- Zr2Ni2In (Cmmm), (110) surface, 11.3 Å film: SevenNet-l3i5 (machine-learned potential) specific surface energy 1.45 J/m2